ZrCl4 adsorbed on a full inhibitor layer of aniline (bound by aniline + OH* → C6H6N* + H2O; 4.2 per nm²) on a-HfO2 (6.7 OH/nm²) (1.19 nm² periodic slab model) was studied in transition-state theory on rev-vdW-DF2//r2SCAN+rVV10 (remark: not checked against measurements; one patch of a glass that a learned potential made; with estimated vibrations), where its log10 of the first-order rate constant for molecular desorption in s⁻¹ at 150 °C equals 12.8.
Within transition-state theory on rev-vdW-DF2//r2SCAN+rVV10, the reaction [C2H5S]* + Ru(EtCp)2 → EtCp* + [C2H5S]Ru(EtCp) (Ru(EtCp)2 = bis(ethylcyclopentadienyl)ruthenium) at a full inhibitor layer of diethyl sulfide (bound by Et2S → C2H5S* + C2H5*; 2.2 per nm²) on bare TiN(100) (1.78 nm² cell, gas at 10 Pa) (remark: not checked against measurements; the separated products may be too high; with estimated vibrations) is found to have a kB T² d ln k_des/dT for the gaseous product at 250 °C of 1.76 eV and a common logarithm of k_des in s⁻¹ for the volatile product at 250 °C of 0.4.
Bis(cyclopentadienyl)dimethylhafnium adsorbed on a full inhibitor layer of trimethoxy(propyl)silane (bound by Si(nPr)(OMe)3 → SiC6H15O3* + ½ H2; 1.9 per nm²), less one molecule per cell, on bare Ru(0001) surface (1.57 nm² supercell, gas pressure 10 Pa) was studied in transition-state theory on optB88-vdW//r2SCAN+rVV10 (remark: not checked against measurements; with estimated vibrations), where its log10 of the equilibrium fractional coverage by the intact molecule at 250 °C, ignoring reactions equals -1.1.
An inhibitor layer of pinacolborane (bound by HBpin → BC6H12O2* + ½ H2) on bare W(110) surface (1.48 nm² periodic slab model) was studied in rev-vdW-DF2//r2SCAN+rVV10 (remark: r2SCAN+rVV10 missed its lab check on layers' densities and losses), where its stepwise reaction energy per added molecule for a coverage increase from 0 to 0.7 molecules/nm² equals -1.23 eV.
Tetrakis(dimethylamido)molybdenum adsorbed on a full inhibitor layer of bis(dimethylamino)dimethylsilane (bound by SiMe2(NMe2)2 + H* → SiC4H12N* + C2H7N; 2.1 per nm²) on a-SiO2 (4.1 OH/nm²) (1.45 nm² supercell, gas pressure 10 Pa) was studied in transition-state theory on ωB97M-V//r2SCAN+rVV10 (remark: not checked against measurements; one patch of a glass that a learned potential made; the slab has a lower form; with estimated vibrations), where its log10 of the equilibrium fractional coverage by the intact molecule at 250 °C, ignoring reactions equals -7.7.
Tricarbonyl(1,3-cyclohexadiene)ruthenium adsorbed on a full inhibitor layer of pyridine (bound by pyridine → C5H4N* + ½ H2; 4.7 per nm²), less one molecule per cell, on bare Cu(111) surface (1.48 nm² supercell, gas pressure 10 Pa) was studied in transition-state theory on r2SCAN+rVV10 (remark: not checked against measurements; with estimated vibrations), where its log10 of the equilibrium fractional coverage by the intact molecule at 250 °C, ignoring reactions equals -8.5.
Within transition-state theory on rev-vdW-DF2//r2SCAN+rVV10, the reaction [C6H5N]H* + MoO2(acac)2 → [C6H5N]MoO2(acac)* + Hacac (MoO2(acac)2 = bis(acetylacetonato)dioxomolybdenum) at a full inhibitor layer of aniline (bound by aniline + OH* → C6H6N* + H2O; 4.5 per nm²), less one molecule per cell, on a-Al2O3 (7.2 OH/nm²) (1.11 nm² supercell, gas pressure 10 Pa) (remark: not checked against measurements; crowded by its periodic images; one patch of a glass that a learned potential made; the slab has a lower form; with estimated vibrations) is found to have an Ea(from adsorbed state, 250 °C) in the Arrhenius rate law of 1.59 eV and a log10 of the forward rate constant from the adsorbed state (s⁻¹) at 250 °C of -5.0.
Within transition-state theory on r2SCAN+rVV10, the reaction HfCl4 → HfCl3* + Cl* on bare W2N(001) (tetragonal, β-Mo2N-type) (1.46 nm² supercell, gas pressure 10 Pa) (remark: this method missed its lab check on sticking probabilities; a structure isn't fully relaxed; the product can fall back, so it assumes a further step that takes 1 s; the slab has a lower form) is found to have a log10(net TOF / s⁻¹) at 150 °C, without competing reactions of -8.0, a log10(net TOF / s⁻¹) at 250 °C, without competing reactions of -6.3, a log10(net TOF / s⁻¹) at 350 °C, without competing reactions of -5.1 and a log10(net TOF / s⁻¹) at 450 °C, without competing reactions of -4.3.